1. Ti3NbC (C2/m): r2SCAN meta-GGA C11 250 GPa, C12 113 GPa, C13 118 GPa, C22 248 GPa, C23 106 GPa, C33 213 GPa
2. orthorhombic Ca<sub>2</sub>InSn<sub>3</sub> (No. 65): r2SCAN meta-GGA R at λ = 450 nm 67 %, R at λ = 550 nm 72 %, R at λ = 633 nm 71 %, R at λ = 650 nm 71 %
3. rhombohedral LiPuS<sub>2</sub> (No. 166): HSE06 hybrid DFT theoretical bandgap 1.3 eV
4. ramsdellite MnO2 (Pnma): r2SCAN+U mean atoms-in-molecules (AIM) basin volume for Mn 6.7 Å3, mean atoms-in-molecules (AIM) basin volume for O 11.6 Å3
5. monoclinic Ni<sub>2</sub>Rh<sub>4</sub>Zn (No. 12): r2SCAN meta-GGA formation energy -0.1 eV per atom
6. orthorhombic Bi<sub>2</sub>MnRuO<sub>8</sub> (No. 65): r2SCAN+U resistivity × MFP, worst axis 87.7 ×10⁻¹⁶ Ω m²
7. cubic Gd<sub>6</sub>Mg<sub>23</sub>C (No. 225): r2SCAN meta-GGA mean atoms-in-molecules (AIM) basin volume for Gd 24.3 Å3, mean atoms-in-molecules (AIM) basin volume for Mg 22.0 Å3, mean atoms-in-molecules (AIM) basin volume for C 20.0 Å3
8. tetragonal MgCo<sub>4</sub>Si<sub>6</sub> (No. 121): r2SCAN meta-GGA C11 323 GPa, C12 81.1 GPa, C13 87.8 GPa, C33 350 GPa, C44 114 GPa, C66 39.7 GPa
9. cubic MgAl<sub>7</sub> (No. 225): r2SCAN meta-GGA electronic density of states at the Fermi level N(E<sub>F</sub>) 0.30 per eV per atom
10. monoclinic Y<sub>3</sub>PtGe<sub>3</sub> (No. 12): r2SCAN meta-GGA R at λ = 450 nm 43 %, R at λ = 550 nm 43 %, R at λ = 633 nm 43 %, R at λ = 650 nm 43 %
11. monoclinic Sr<sub>2</sub>PtSn<sub>2</sub> (No. 12): r2SCAN meta-GGA electronic density of states at the Fermi level N(E<sub>F</sub>) 0.45 per eV per atom
12. Y2AgGa (Fm-3m): r2SCAN meta-GGA nearest-neighbour Y–Ag distance 3.12 Å, nearest-neighbour Y–Ga distance 3.12 Å
13. tetragonal CaLa<sub>2</sub>Cu<sub>2</sub>O<sub>6</sub> (No. 139): r2SCAN meta-GGA bulk modulus B 148 GPa
14. triclinic C<sub>9</sub>H<sub>16</sub>N<sub>3</sub>O<sub>5</sub>P (No. 2): r2SCAN+rVV10 nearest-neighbour H–O distance 1.01 Å, nearest-neighbour H–N distance 1.03 Å, nearest-neighbour C–H distance 1.08 Å, nearest-neighbour C–O distance 1.23 Å, nearest-neighbour C–N distance 1.34 Å, shortest C–C bond length 1.39 Å
15. hexagonal MgTiB<sub>4</sub> (No. 191): r2SCAN meta-GGA interband part of Im ε(ω) at a photon energy of 0.5 eV 12, interband part of Im ε(ω) at a photon energy of 0.75 eV 12, interband part of Im ε(ω) at a photon energy of 1 eV 19, interband part of Im ε(ω) at a photon energy of 1.25 eV 19, interband part of Im ε(ω) at a photon energy of 1.5 eV 18, interband part of Im ε(ω) at a photon energy of 2 eV 11
16. monoclinic Au<sub>2</sub>SbSe (No. 8): r2SCAN meta-GGA unscreened Drude plasma energy 3.81 eV, smallest eigenvalue of the unscreened plasma frequency tensor 1.57 eV, lowest-energy plasmon 13.42 eV, α<sub>s</sub> (opaque sample) 51 %, visible light transmission (VLT) through a 10 nm film 29 %, spectral width of the hyperbolic regime 0.79 eV
17. orthorhombic YScGe<sub>2</sub> (No. 26): r2SCAN meta-GGA R at λ = 450 nm 44 %, R at λ = 550 nm 45 %, R at λ = 633 nm 41 %, R at λ = 650 nm 41 %
18. Sr2Rh4GeBi3 (P-4m2): r2SCAN meta-GGA resistivity × MFP, worst axis 38.6 ×10⁻¹⁶ Ω m², current spin polarization 9 %
19. cubic BaCuAs (No. 198): r2SCAN+rVV10 nearest-neighbour Cu–As distance 2.42 Å, nearest-neighbour Ba–As distance 3.26 Å
20. monoclinic Ce<sub>2</sub>Rh<sub>2</sub>Ga (No. 15): r2SCAN meta-GGA magnetization 0.19 T, spin polarisation P(E<sub>F</sub>) 47 %
21. monoclinic Sr<sub>5</sub>Rh<sub>2</sub>Zn<sub>5</sub> (No. 12): r2SCAN meta-GGA σ<sub>abs</sub>/V for a small spherical nanoparticle in water at λ = 400–700 nm 27 μm²/μm³, σ<sub>abs</sub>/V for a small spherical nanoparticle in water at λ = 700–1350 nm 7.6 μm²/μm³
22. monoclinic MgAl<sub>2</sub>TeO<sub>6</sub> (No. 15): r2SCAN meta-GGA hole mass along an axis tilted 24° from [101] 1.5 mₑ, hole effective mass along the b axis 5.2 mₑ, hole mass along an axis tilted 10° from [10−1] 6.9 mₑ
23. monoclinic Mg<sub>5</sub>CdS<sub>6</sub> (No. 12): r2SCAN meta-GGA C44 51.0 GPa, C55 51.3 GPa, C66 53.0 GPa, C15 2.4 GPa, C25 -2.3 GPa, C35 0.0 GPa
24. triclinic PbBi<sub>6</sub>O<sub>4</sub>(PO<sub>4</sub>)<sub>4</sub> (No. 2): r2SCAN meta-GGA 6s orbital population per Pb atom (occupied states) 1.9, mean energy of the filled lead 6s states measured from the valence band edge -4.67 eV, 6p orbital population per Pb atom (occupied states) 0.8, mean energy of the filled lead 6p states measured from the valence band edge -3.30 eV, 6s orbital population per Bi atom (occupied states) 1.8, mean energy of the filled bismuth 6s states measured from the valence band edge -7.89 eV